First-principles data

[transition-state theory on ωB97M-V//r²SCAN+rVV10] amorphous SiO2 with 4.1 OH per nm², reaction Mo(CO)6 → Mo(CO)5* + CO at a full inhibitor layer of 1,2,4-triazole (bound by triazole + OH* → C2H2N3* + H2O; 3.4 per nm²), less one molecule per cell,, 1.45 nm² cell, gas at 10 Pa (remark: not checked against measurements; one patch of a glass that a learned potential made; the slab has a lower form; with estimated vibrations): common logarithm of the net per-site reaction rate in s⁻¹ at 150 °C, competition from other reactions ignored = -12.0, common logarithm of the net per-site reaction rate in s⁻¹ at 250 °C, competition from other reactions ignored = -9.8, common logarithm of the net per-site reaction rate in s⁻¹ at 350 °C, competition from other reactions ignored = -8.2